First-principles data

With r²SCAN, we obtain for Zn on Hf's site near the interface of amorphous HfO2 on amorphous InGaZn4O7 (1.0 Å into the amorphous HfO2 from interface 2, at a site bonded to 7 O) (remark: one site in one model; a metastable level in HSE06; not converged with the cell's size; the same calculation in HSE06 missed its lab check) a (-1/-2) charge transition level above the a-InGaZn4O7 VBM of 0.65 eV.